Calculated properties

Task: estimate the HSE06 result for an Ag-on-Ge substitution in rutile GeO2 [No. 136] (charge 0, spin 1/2, about D2h symmetry, nucleus: Ge with 6 O at 1.82 to 1.92 Å, 3.48 Å from the atom with the most spin, mean of 4 alike) (remark: the isotropic part lacks core polarization).
Answer: isotropic ⁷³Ge hyperfine constant 0.55 MHz and anisotropic ⁷³Ge hyperfine coupling constant b (A∥ = a + 2b) -0.39 MHz